Calculated properties

| formula | system | method | remark | formation energy (against CH4(g) and H2(g)) [eV] | change in adsorption energy from the clean surface (positive if weaker) [eV] |
|---|---|---|---|---|---|
| C adatom on Ru(0001) precovered with 3.9 CN per nm² | surface cell area 1.02 nm² | RPBE//rev-vdW-DF2 | the same calculation in rev-vdW-DF2 missed its lab check on clean surfaces | 2.00 | 0.54 |